Simulation summary

* YZrAu2Ge2 (P3m1): MACE-MPA-0 (machine-learned potential) ΔE_f -0.65 eV per atom
* Ba2SbAsO7 (#74): HSE06 theoretical VBM–CBM gap 2.53 eV